Computed values

Calculations on a free-standing (100) nanofilm (thickness 1.12 nm) of PdSi (palladium monosilicide) (Pnma) (16 atomic layers thick, terminated on each side by Si 0.97 Å above the next Pd plane before relaxation, current in the [010] direction at 300 K) with PBEsol on rescaled r²SCAN geometries (remark: not checked against measurements) yield a ballistic electrical conductance per unit transverse length of 6.08 G₀/nm, a ballistic electrical conductance divided by cross-section area of 0.424 ×10¹⁵ S/m², a specific ballistic conductance (G/A) divided by its bulk value of 0.850 and a conductivity ratio σ/σ_bulk assuming equal, constant relaxation times of 0.630.
With PBEsol on rescaled r²SCAN geometries, we obtain for a free-standing (101) nanofilm (thickness 0.83 nm) of Al3Zr (zirconium trialuminide) (I4/mmm) (D0₂₃, 17 atomic layers, symmetric Al termination, cleaved 0.49 Å above the next Al plane, 300 K, transport along [1-1-1]) (remark: not checked against measurements) a ballistic electrical conductance per unit transverse length of 3.59 G₀/nm, a ballistic electrical conductance divided by cross-section area of 0.337 ×10¹⁵ S/m², a specific ballistic conductance (G/A) divided by its bulk value of 1.07 and a conductivity ratio σ/σ_bulk assuming equal, constant relaxation times of 0.457.
Calculations on a free-standing (001) nanofilm (thickness 1.11 nm) of NiSi (nickel monosilicide) (Pnma) (atomic layers: 16, termination: Si on Ni (both surfaces), as-cut outer layer spacing: 0.59 Å, adsorbate: O (ordered, top surface), coverage: 5.9 atoms/nm², temperature: 300 K, current direction: [100]) with PBEsol on rescaled r²SCAN geometries (remark: not checked against measurements) yield a ballistic conductance per unit width for a Fermi level shift of -0.2 eV of 6.33 G₀/nm, a ballistic conductance per unit width for a Fermi level shift of -0.1 eV of 7.06 G₀/nm, a ballistic conductance per unit width for a Fermi level shift of +0.1 eV of 6.77 G₀/nm and a ballistic conductance per unit width for a Fermi level shift of +0.2 eV of 7.30 G₀/nm.
Calculations on a free-standing (110) nanofilm (thickness 0.42 nm) of AuAl2 (purple plague) (Fm-3m) (2-layer slab at 300 K, current in the [1-10] direction) with PBEsol + non-self-consistent spin-orbit coupling on rescaled r²SCAN geometries (remark: not checked against measurements) yield a ballistic conductance per unit width for a Fermi level shift of -0.2 eV of 3.59 G₀/nm, a ballistic conductance per unit width for a Fermi level shift of -0.1 eV of 3.41 G₀/nm, a ballistic conductance per unit width for a Fermi level shift of +0.1 eV of 3.06 G₀/nm and a ballistic conductance per unit width for a Fermi level shift of +0.2 eV of 3.61 G₀/nm.
With PBEsol on rescaled r²SCAN geometries, we obtain for a free-standing (100) nanofilm (thickness 0.67 nm) of NbP (niobium phosphide) (I41md) (4-atomic-layer slab, ordered F adsorption on the top side at a coverage of 2.6 × 10¹⁴ atoms/cm², conduction along [001] at 300 K) (remark: not checked against measurements) a ballistic electrical conductance per unit transverse length of 2.22 G₀/nm, a ballistic electrical conductance divided by cross-section area of 0.260 ×10¹⁵ S/m², a specific ballistic conductance (G/A) divided by its bulk value of 9.67, a conductivity ratio σ/σ_bulk assuming equal, constant relaxation times of 7.99 and a ballistic conductance ratio G/G_clean (same crystallographic direction) of 0.944.
Calculations on a free-standing (11-20) nanofilm (thickness 0.65 nm) of MoP (molybdenum phosphide) (P-6m2) (4-atomic-layer slab, ordered H adsorption on the top side at a coverage of 5.6 × 10¹⁴ atoms/cm², conduction along [1-100] at 300 K) with PBEsol on rescaled r²SCAN geometries (remark: not checked against measurements; functionals differ widely on its moments) yield a ballistic electrical conductance per unit transverse length of 3.33 G₀/nm, a ballistic electrical conductance divided by cross-section area of 0.401 ×10¹⁵ S/m², a specific ballistic conductance (G/A) divided by its bulk value of 0.647, a conductivity ratio σ/σ_bulk assuming equal, constant relaxation times of 0.223, a majority-spin ballistic conductance fraction G_maj/(G_maj + G_min) of 50 % and a ballistic conductance ratio G/G_clean (same crystallographic direction) of 1.03.
With PBEsol + non-self-consistent spin-orbit coupling on rescaled r²SCAN geometries, we obtain for a free-standing 1.61 nm thick (10-10) film of TaSi2 (P6222) (23 atomic layers, both faces Si-terminated and cut 0.66 Å above the next Si layer, 300 K, current along [0001]) (remark: not checked against measurements) a ballistic conductance per unit width for a Fermi level shift of -0.2 eV of 3.69 G₀/nm, a ballistic conductance per unit width for a Fermi level shift of -0.1 eV of 4.52 G₀/nm, a ballistic conductance per unit width for a Fermi level shift of +0.1 eV of 5.07 G₀/nm and a ballistic conductance per unit width for a Fermi level shift of +0.2 eV of 4.42 G₀/nm.
Calculations on a free-standing (110) nanofilm (thickness 1.87 nm) of TaN (tantalum nitride) (Fm-3m) (12-layer slab at 300 K, current in the [001] direction) with RPBE on rescaled r²SCAN geometries (remark: not checked against measurements) yield a ballistic conductance per unit width for a Fermi level shift of -0.2 eV of 17.1 G₀/nm, a ballistic conductance per unit width for a Fermi level shift of -0.1 eV of 16.2 G₀/nm, a ballistic conductance per unit width for a Fermi level shift of +0.1 eV of 14.8 G₀/nm and a ballistic conductance per unit width for a Fermi level shift of +0.2 eV of 13.8 G₀/nm.
Calculations on a free-standing (111) nanofilm (thickness 0.87 nm) of TiSi2 (titanium disilicide) (Fddd) (a < b < c setting, 14 atomic layers, Si-terminated on both faces with the cut 0.28 Å above the next Si layer, ordered N adlayer of 4.4 atoms/nm² on the top face, 300 K, current along [1-10]) with PBEsol on rescaled r²SCAN geometries (remark: not checked against measurements) yield a ballistic electrical conductance per unit transverse length of 4.78 G₀/nm, a ballistic electrical conductance divided by cross-section area of 0.429 ×10¹⁵ S/m², a specific ballistic conductance (G/A) divided by its bulk value of 0.687 and a conductivity ratio σ/σ_bulk assuming equal, constant relaxation times of 0.327.